DFT results

According to r2SCAN+rVV10, Be5Sb2Te4 in #20 has a magnetic moment of 0.00 μ_B/atom. According to DFT-r2SCAN, NaMg2Zr5N4 in #164 has a magnetic moment of 0.00 μ_B/atom.